First-principles data

formula & space group & system & theory & remark & result \\
\hline
NiAs-type ScTe & P63/mmc & r2SCAN structure & r²SCAN+SOC & without dispersion, so weakly bound layers or chains may lie too far apart & areal ballistic conductance for transport normal to the (0001) plane 0.494 ×10¹⁵ S/m²; areal ballistic conductance for transport normal to the (10-10) plane 0.290 ×10¹⁵ S/m²; areal ballistic conductance for transport normal to the (11-20) plane 0.306 ×10¹⁵ S/m²; areal ballistic conductance for transport normal to the (10-11) plane 0.357 ×10¹⁵ S/m² \\
Rh5Ti3 & Pbam & r2SCAN structure, axes c < a < b & r²SCAN+SOC & - & areal ballistic conductance for transport normal to the (111) plane 0.381 ×10¹⁵ S/m² \\
GeOsSc & P-62m & r2SCAN structure & r²SCAN & - & areal ballistic conductance for transport normal to the (0001) plane 0.440 ×10¹⁵ S/m²; areal ballistic conductance for transport normal to the (10-10) plane 0.0661 ×10¹⁵ S/m²; areal ballistic conductance for transport normal to the (11-20) plane 0.0667 ×10¹⁵ S/m²; areal ballistic conductance for transport normal to the (10-11) plane 0.382 ×10¹⁵ S/m² \\
B4Ir3Sc & P6_3/m & r2SCAN structure & HSE06 & - & areal ballistic conductance for transport normal to the (0001) plane 0.144 ×10¹⁵ S/m²; areal ballistic conductance for transport normal to the (10-10) plane 0.113 ×10¹⁵ S/m²; areal ballistic conductance for transport normal to the (11-20) plane 0.113 ×10¹⁵ S/m²; areal ballistic conductance for transport normal to the (10-11) plane 0.136 ×10¹⁵ S/m² \\
Al2Y & Fd-3m & - & HSE06 & not checked against measurements & areal ballistic conductance for transport normal to the (001) plane 0.403 ×10¹⁵ S/m²; areal ballistic conductance for transport normal to the (110) plane 0.413 ×10¹⁵ S/m²; areal ballistic conductance for transport normal to the (111) plane 0.407 ×10¹⁵ S/m²; ⟨G/A⟩ in the ballistic limit, averaged over all plane normals 0.413 ×10¹⁵ S/m² \\
B20 GaPt & - & r2SCAN structure & r²SCAN+SOC & - & areal ballistic conductance for transport normal to the (001) plane 0.252 ×10¹⁵ S/m²; areal ballistic conductance for transport normal to the (110) plane 0.255 ×10¹⁵ S/m²; areal ballistic conductance for transport normal to the (111) plane 0.257 ×10¹⁵ S/m² \\
LaTe3 & Cmcm & r2SCAN structure, axes a < c < b & r²SCAN & without dispersion, so weakly bound layers or chains may lie too far apart & areal ballistic conductance for transport normal to the (111) plane 0.384 ×10¹⁵ S/m² \\
Hf3P2 & Pnma & r2SCAN structure, axes b < c < a & HSE06 & - & areal ballistic conductance for transport normal to the (111) plane 0.263 ×10¹⁵ S/m² \\
LaSnZn & P6_3/mmc & r2SCAN structure & r²SCAN+SOC & - & areal ballistic conductance for transport normal to the (0001) plane 0.0626 ×10¹⁵ S/m²; areal ballistic conductance for transport normal to the (10-10) plane 0.0940 ×10¹⁵ S/m²; areal ballistic conductance for transport normal to the (11-20) plane 0.0949 ×10¹⁵ S/m²; areal ballistic conductance for transport normal to the (10-11) plane 0.0944 ×10¹⁵ S/m² \\
SrGaSn & P63/mmc & r2SCAN structure & r²SCAN+SOC & - & areal ballistic conductance for transport normal to the (0001) plane 0.138 ×10¹⁵ S/m²; areal ballistic conductance for transport normal to the (10-10) plane 0.0878 ×10¹⁵ S/m²; areal ballistic conductance for transport normal to the (11-20) plane 0.0873 ×10¹⁵ S/m²; areal ballistic conductance for transport normal to the (10-11) plane 0.0922 ×10¹⁵ S/m² \\
Ru2Si2Y & I4/mmm & - & LAK & not checked against measurements & areal ballistic conductance for transport normal to the (001) plane 0.675 ×10¹⁵ S/m²; areal ballistic conductance for transport normal to the (100) plane 0.524 ×10¹⁵ S/m²; areal ballistic conductance for transport normal to the (110) plane 0.497 ×10¹⁵ S/m²; areal ballistic conductance for transport normal to the (101) plane 0.554 ×10¹⁵ S/m²; areal ballistic conductance for transport normal to the (111) plane 0.502 ×10¹⁵ S/m²; ⟨G/A⟩ in the ballistic limit, averaged over all plane normals 0.571 ×10¹⁵ S/m² \\
Au3Cu & Pm-3m & - & TASK & not checked against measurements & areal ballistic conductance for transport normal to the (001) plane 0.744 ×10¹⁵ S/m²; areal ballistic conductance for transport normal to the (110) plane 0.785 ×10¹⁵ S/m²; areal ballistic conductance for transport normal to the (111) plane 0.766 ×10¹⁵ S/m²; ⟨G/A⟩ in the ballistic limit, averaged over all plane normals 0.765 ×10¹⁵ S/m² \\
TaSn2 & Fddd & r2SCAN structure, axes a < b < c & r²SCAN+SOC & - & areal ballistic conductance for transport normal to the (001) plane 0.314 ×10¹⁵ S/m²; areal ballistic conductance for transport normal to the (100) plane 0.371 ×10¹⁵ S/m²; areal ballistic conductance for transport normal to the (010) plane 0.406 ×10¹⁵ S/m²; areal ballistic conductance for transport normal to the (110) plane 0.387 ×10¹⁵ S/m²; areal ballistic conductance for transport normal to the (101) plane 0.365 ×10¹⁵ S/m²; areal ballistic conductance for transport normal to the (011) plane 0.402 ×10¹⁵ S/m² \\
B2Ta3 & P4/mbm & r2SCAN structure & LAK & - & areal ballistic conductance for transport normal to the (001) plane 0.600 ×10¹⁵ S/m²; areal ballistic conductance for transport normal to the (100) plane 0.447 ×10¹⁵ S/m²; areal ballistic conductance for transport normal to the (110) plane 0.439 ×10¹⁵ S/m²; areal ballistic conductance for transport normal to the (101) plane 0.552 ×10¹⁵ S/m²; areal ballistic conductance for transport normal to the (111) plane 0.523 ×10¹⁵ S/m² \\
Ca2Sn6Zn3 & Cmcm & r2SCAN structure, axes c < a < b & GGA-PBEsol & - & areal ballistic conductance for transport normal to the (111) plane 0.261 ×10¹⁵ S/m² \\
CaF2-type Ga2Pt & - & r2SCAN structure & GGA-PBEsol & - & areal ballistic conductance for transport normal to the (001) plane 0.943 ×10¹⁵ S/m²; areal ballistic conductance for transport normal to the (110) plane 0.894 ×10¹⁵ S/m²; areal ballistic conductance for transport normal to the (111) plane 0.939 ×10¹⁵ S/m² \\
RuB2 & Pmmn & r2SCAN structure, axes a < c < b & GGA-PBEsol & - & areal ballistic conductance for transport normal to the (001) plane 0.320 ×10¹⁵ S/m²; areal ballistic conductance for transport normal to the (100) plane 0.340 ×10¹⁵ S/m²; areal ballistic conductance for transport normal to the (010) plane 0.479 ×10¹⁵ S/m²; areal ballistic conductance for transport normal to the (110) plane 0.363 ×10¹⁵ S/m²; areal ballistic conductance for transport normal to the (101) plane 0.345 ×10¹⁵ S/m²; areal ballistic conductance for transport normal to the (011) plane 0.412 ×10¹⁵ S/m² \\
SrNi3Ge2 & P63/mmc & r2SCAN structure & GGA-PBEsol & - & areal ballistic conductance for transport normal to the (0001) plane 0.161 ×10¹⁵ S/m²; areal ballistic conductance for transport normal to the (10-10) plane 0.723 ×10¹⁵ S/m²; areal ballistic conductance for transport normal to the (11-20) plane 0.702 ×10¹⁵ S/m²; areal ballistic conductance for transport normal to the (10-11) plane 0.703 ×10¹⁵ S/m² \\
YMgZn & P-62m & r2SCAN structure & GGA-PBEsol & - & areal ballistic conductance for transport normal to the (0001) plane 0.628 ×10¹⁵ S/m²; areal ballistic conductance for transport normal to the (10-10) plane 0.295 ×10¹⁵ S/m²; areal ballistic conductance for transport normal to the (11-20) plane 0.297 ×10¹⁵ S/m²; areal ballistic conductance for transport normal to the (10-11) plane 0.576 ×10¹⁵ S/m² \\
P7Ru12Sc2 & P-6 & r2SCAN structure & GGA-PBEsol & - & areal ballistic conductance for transport normal to the (0001) plane 0.435 ×10¹⁵ S/m²; areal ballistic conductance for transport normal to the (10-10) plane 0.186 ×10¹⁵ S/m²; areal ballistic conductance for transport normal to the (11-20) plane 0.188 ×10¹⁵ S/m²; areal ballistic conductance for transport normal to the (10-11) plane 0.401 ×10¹⁵ S/m² \\
HgS2Ta & R-3m & r2SCAN structure & LAK & without dispersion, so weakly bound layers or chains may lie too far apart; the lattice has imaginary phonons at 295 K in one or more functionals & areal ballistic conductance for transport normal to the (0001) plane 0.132 ×10¹⁵ S/m²; areal ballistic conductance for transport normal to the (10-10) plane 0.460 ×10¹⁵ S/m²; areal ballistic conductance for transport normal to the (11-20) plane 0.454 ×10¹⁵ S/m²; areal ballistic conductance for transport normal to the (10-11) plane 0.456 ×10¹⁵ S/m² \\
AlMgSi & Pnma & r2SCAN structure, axes b < a < c & r²SCAN & - & areal ballistic conductance for transport normal to the (001) plane 0.567 ×10¹⁵ S/m²; areal ballistic conductance for transport normal to the (100) plane 0.274 ×10¹⁵ S/m²; areal ballistic conductance for transport normal to the (010) plane 0.660 ×10¹⁵ S/m²; areal ballistic conductance for transport normal to the (110) plane 0.582 ×10¹⁵ S/m²; areal ballistic conductance for transport normal to the (101) plane 0.410 ×10¹⁵ S/m²; areal ballistic conductance for transport normal to the (011) plane 0.623 ×10¹⁵ S/m² \\
Ir2P & Fm-3m & - & r²SCAN+SOC & not checked against measurements; the lattice has imaginary phonons at 295 K in one or more functionals & areal ballistic conductance for transport normal to the (001) plane 0.797 ×10¹⁵ S/m²; areal ballistic conductance for transport normal to the (110) plane 0.794 ×10¹⁵ S/m²; areal ballistic conductance for transport normal to the (111) plane 0.812 ×10¹⁵ S/m²; ⟨G/A⟩ in the ballistic limit, averaged over all plane normals 0.796 ×10¹⁵ S/m² \\
D1a Ni4W & - & r2SCAN structure & r²SCAN & - & areal ballistic conductance for transport normal to the (001) plane 0.754 ×10¹⁵ S/m²; areal ballistic conductance for transport normal to the (100) plane 0.543 ×10¹⁵ S/m²; areal ballistic conductance for transport normal to the (110) plane 0.546 ×10¹⁵ S/m²; areal ballistic conductance for transport normal to the (101) plane 0.700 ×10¹⁵ S/m²; areal ballistic conductance for transport normal to the (111) plane 0.676 ×10¹⁵ S/m² \\
HfRuSb & F-43m & r2SCAN structure & LAK & - & areal ballistic conductance for transport normal to the (001) plane 0.722 ×10¹⁵ S/m²; areal ballistic conductance for transport normal to the (110) plane 0.702 ×10¹⁵ S/m²; areal ballistic conductance for transport normal to the (111) plane 0.695 ×10¹⁵ S/m² \\
GaNi2Sc & Fm-3m & - & GGA-PBEsol & not checked against measurements & areal ballistic conductance for transport normal to the (001) plane 0.765 ×10¹⁵ S/m²; areal ballistic conductance for transport normal to the (110) plane 0.873 ×10¹⁵ S/m²; areal ballistic conductance for transport normal to the (111) plane 0.944 ×10¹⁵ S/m²; ⟨G/A⟩ in the ballistic limit, averaged over all plane normals 0.868 ×10¹⁵ S/m² \\
AlMgY & P-62m & r2SCAN structure & r²SCAN+SOC & - & areal ballistic conductance for transport normal to the (0001) plane 0.150 ×10¹⁵ S/m²; areal ballistic conductance for transport normal to the (10-10) plane 0.0842 ×10¹⁵ S/m²; areal ballistic conductance for transport normal to the (11-20) plane 0.0812 ×10¹⁵ S/m²; areal ballistic conductance for transport normal to the (10-11) plane 0.135 ×10¹⁵ S/m² \\
AsIn2Pt8 & P4/mmm & r2SCAN structure & r²SCAN+SOC & - & areal ballistic conductance for transport normal to the (001) plane 0.211 ×10¹⁵ S/m²; areal ballistic conductance for transport normal to the (100) plane 0.309 ×10¹⁵ S/m²; areal ballistic conductance for transport normal to the (110) plane 0.318 ×10¹⁵ S/m²; areal ballistic conductance for transport normal to the (101) plane 0.301 ×10¹⁵ S/m²; areal ballistic conductance for transport normal to the (111) plane 0.312 ×10¹⁵ S/m² \\
Chevrel phase InMo6Se8 & - & r2SCAN structure & r²SCAN & - & areal ballistic conductance for transport normal to the (0001) plane 0.184 ×10¹⁵ S/m²; areal ballistic conductance for transport normal to the (10-10) plane 0.172 ×10¹⁵ S/m²; areal ballistic conductance for transport normal to the (11-20) plane 0.173 ×10¹⁵ S/m²; areal ballistic conductance for transport normal to the (10-11) plane 0.176 ×10¹⁵ S/m² \\
Cu2InY2 & P4/mbm & r2SCAN structure & r²SCAN+SOC & - & areal ballistic conductance for transport normal to the (001) plane 0.648 ×10¹⁵ S/m²; areal ballistic conductance for transport normal to the (100) plane 0.445 ×10¹⁵ S/m²; areal ballistic conductance for transport normal to the (110) plane 0.422 ×10¹⁵ S/m²; areal ballistic conductance for transport normal to the (101) plane 0.658 ×10¹⁵ S/m²; areal ballistic conductance for transport normal to the (111) plane 0.642 ×10¹⁵ S/m² \\
B3CNb3 & Cmcm & r2SCAN structure, axes c < a < b & LAK & - & areal ballistic conductance for transport normal to the (111) plane 0.507 ×10¹⁵ S/m² \\
Cu4MgY & F-43m & - & r²SCAN+SOC & not checked against measurements & areal ballistic conductance for transport normal to the (001) plane 0.528 ×10¹⁵ S/m²; areal ballistic conductance for transport normal to the (110) plane 0.585 ×10¹⁵ S/m²; areal ballistic conductance for transport normal to the (111) plane 0.585 ×10¹⁵ S/m²; ⟨G/A⟩ in the ballistic limit, averaged over all plane normals 0.569 ×10¹⁵ S/m² \\